With BEEF-vdW, we obtain for the Ta_Au defect (next to 10 Au and 2 Sn) in zeta′-Au5Sn (1 in 20) a mean density of states in a window of roughly ±0.4 eV centred on E_F of 0.357 states/eV per atom.